Simulation summary

Within LDA (VWN), ScPd2Ga4 (R-3m) is found to have an average DOS within approximately ±0.2 eV of the Fermi level of 0.359 states/eV per atom.